Computed values

WMo8 [I4/mmm], neutral Mo vacancy (next to 8 Mo), 27-atom cell | GGA-PBEsol (remark: doubtful) | density of states within about 0.4 eV of the Fermi energy 0.675 states/eV per atom
MnSb2 [Pa-3], (111) surface, 7.5 Å film | vdW-DF-cx | density of states within about 0.4 eV of the Fermi energy 0.639 states/eV per atom | spin polarization near E_F -7.29 % | largest single-site spin moment (m_max) 3.346 μ_B
AlTi3C [R-3m, #166] | SG4 | density of states within about 0.4 eV of the Fermi energy 0.690 states/eV per atom
Zn4Pd3AgBa2 [C222, #21] | r2SCAN+SOC | density of states within about 0.4 eV of the Fermi energy 0.409 states/eV per atom
Sn3CaBa4O12 [Im-3m, #229], point defect V_Sn⁰, cell size N_atoms = 40 | HSE06 | density of states within about 0.4 eV of the Fermi energy 0.678 states/eV per atom
PdNiRh8Ti6 [I4/mmm, #139] | OFR2 (remark: doubtful: the average over energy may be far from the value at the Fermi level itself, and can even change the other way) | density of states within about 0.4 eV of the Fermi energy 0.732 states/eV per atom
LaZn3In [C2/m], Mg substituting for Zn (4-fold site), 1 in 18 | vdW-DF2 | density of states within about 0.4 eV of the Fermi energy 0.496 states/eV per atom
LaScNi2Ga2 [P-3m1], neutral Ga-on-Sc antisite, 24-atom cell | GGA-PBEsol | density of states within about 0.4 eV of the Fermi energy 0.755 states/eV per atom
Al5CoNb [P4/mmm, #123], point defect V_Nb⁰, cell size N_atoms = 28 | GGA-PBEsol | density of states within about 0.4 eV of the Fermi energy 0.406 states/eV per atom
Ag5Au5Ba2 [Pmmm, #47], point defect Ca_Ba (next to 12 Ag and 6 Au), 1 in every 4 substituted | GGA-PBEsol | density of states within about 0.4 eV of the Fermi energy 0.374 states/eV per atom
NiMo3 [Pm-3n, #223], point defect Pb_Mo, 1 in every 24 substituted | r²SCAN | density of states within about 0.4 eV of the Fermi energy 0.987 states/eV per atom
PdCoSi4 [R-3m, #166], point defect Si_Co⁰, cell size N_atoms = 24 | rSCAN | density of states within about 0.4 eV of the Fermi energy 0.271 states/eV per atom
Al9CuNiPt4 [Cm, #8], point defect V_Pt⁰ (site 1 of 4), cell size N_atoms = 45 | AM05 | density of states within about 0.4 eV of the Fermi energy 0.441 states/eV per atom
BaRh3B2 [P6/mmm], Au substituting for Rh, 1 in 18 | vdW-DF2 | density of states within about 0.4 eV of the Fermi energy 0.375 states/eV per atom
Ga7CuBa2 [P4mm, #99], point defect Ba_i⁰, cell size N_atoms = 30 | r²SCAN | density of states within about 0.4 eV of the Fermi energy 0.316 states/eV per atom
Ti2Hf5C7 [C2/m, #12], point defect N_C (site 2 of 4), 1 in every 21 substituted | HSE06 | density of states within about 0.4 eV of the Fermi energy 0.095 states/eV per atom